Crystal  Space group  Case  Functional  Remark  Result  observed
scandium(III) selenide  No. 70  -  r2SCAN+rVV10  -  mean atomic volume 24 Å^3/atom  -
cesium aluminum molybdate  No. 164  -  r2SCAN+rVV10  -  mass per unit volume 3.78 g/cm^3; energy relative to the most stable decomposition products -4 meV atom⁻¹; cohesive energy per atom 5.74 eV/atom  -
RbMo2O4F5  No. 62  (011) face  HSE06, as a correction to r2SCAN+rVV10  about 0.5 eV more on a face of like energy; the crystal distorts in a learned potential  ionisation potential at the HSE06 level 8.35 eV; HSE06 electron affinity of the most stable surface 3.72 eV  -
Na2ZnSiSe4  No. 121  -  r2SCAN+rVV10  -  net magnetization 0.0 Bohr magnetons per atom  -
AgZn7Ta16O48  No. 12  -  r2SCANh  -  mass per unit volume 8.48 g/cm^3; energy relative to the most stable decomposition products 20 meV atom⁻¹  -
Cd2SbBr2  No. 14  -  HSE06  -  computed smallest direct gap 1.60 eV; computed Eg (with SOC) 1.50 eV  -
ZrOSe  P213  -  r2SCAN+rVV10  -  computed smallest direct gap 2.95 eV  -
La4Ni17Ru3  No. 189  -  r²SCAN  the magnetic order is undecided  highest magnetic moment on any atom 0.81 μ_B; μ_0M_s 0.31 T; absolute spin polarisation at the Fermi level 39 %; E(lowest non-FM order) − E(FM) 1 meV per magnetic atom  -
KSb3O8  No. 164  (0001) face, slab: large  the study of adsorption in HSE06 (starting from r2SCAN's structures)  -  energy of adsorption of OH from the Heyd–Scuseria–Ernzerhof (HSE06) functional 2.52 eV  -
Zr8Ge2C7  R-3m  -  r²SCAN  -  mass per unit volume 6.53 g/cm^3; cohesive energy per atom 7.13 eV/atom; electronic density of states at the Fermi level N(EF) 0.269 per eV per atom  -
MgZnO2  P4/nmm  -  HSE06  -  computed energy band gap 3.9 eV  Mg0.5Zn0.5O (alloy): band gap = 4.5 eV (film)
Eu4ZrN4  No. 166  (0001) face  r²SCAN  -  E_vac − EF 3.1 eV  -